DFT results

* gas-phase reaction ZrCl3(SH) → ZrCl3 + SH: PBE0-D3(BJ) (remark: not checked against measurements) enthalpy of bond dissociation at 298 K 359.4 kJ/mol, reaction entropy at a temperature of 298 K and a pressure of 1 bar 136 J/(mol K)
* the gas-phase reaction TaCl3 → TaCl2 + Cl: r2SCAN-D4//PBE0-D3(BJ) (remark: a ground state's spin is unsure) enthalpy of bond dissociation at 298 K 469.9 kJ/mol
* gas-phase reaction SiH2(NMe2)2 → SiH2(NMe2) + NMe2: CCSD(T)//PBE0-D3(BJ) (remark: not checked against measurements) enthalpy of bond dissociation at 298 K 390.8 kJ/mol
* the gas-phase reaction FeCpH(CO)2 → FeCp(CO)2 + H: r2SCAN-D4//PBE0-D3(BJ) (remark: not checked against measurements) enthalpy of bond dissociation at 298 K 266.7 kJ/mol
* the gas-phase reaction AsH2(NH2) → AsH2 + NH2: ωB97M-V//PBE0-D3(BJ) (remark: not checked against measurements) enthalpy of bond dissociation at 298 K 267.2 kJ/mol, reaction Gibbs free energy at 298 K and 1 bar 223 kJ/mol, reaction Gibbs free energy at 500 K and 1 bar 193 kJ/mol, reaction Gibbs free energy at 700 K and 1 bar 164 kJ/mol
* the gas-phase reaction PI2 → PI + I: ωB97M-V//PBE0-D3(BJ) enthalpy of bond dissociation at 298 K 189.1 kJ/mol, reaction Gibbs free energy at 298 K and 1 bar 156 kJ/mol, reaction Gibbs free energy at 500 K and 1 bar 133 kJ/mol, reaction Gibbs free energy at 700 K and 1 bar 109 kJ/mol
* the gas-phase reaction Zr(NMe2)3(OH) → Zr(NMe2)2(OH) + NMe2: r2SCAN-D4//PBE0-D3(BJ) (remark: not checked against measurements) enthalpy of bond dissociation at 298 K 338.1 kJ/mol
* gas-phase reaction WCl(OH)5 → WCl(OH)4 + OH: r2SCAN-D4//PBE0-D3(BJ) (remark: not checked against measurements) enthalpy of bond dissociation at 298 K 330.1 kJ/mol